Computed values

Task: estimate the r2SCAN result for La3Ni2Ga4 (C2/m).
Answer: stiffness matrix element C46 1.0 GPa

Task: estimate the r2SCAN result for monoclinic K₂CaCeO₄ (#10).
Answer: O 2p PDOS per atom integrated over occupied states 5.0 and O 2p-band center vs. VBM (occupied states) -1.20 eV